Compound, Symmetry, Functional, Crystal density [g/cm^3], Cohesion energy [eV per atom], Density of states at the Fermi energy [per eV per atom]
U4Al13, Im-3m, DFT (PBE), 6.62, 4.22, 0.93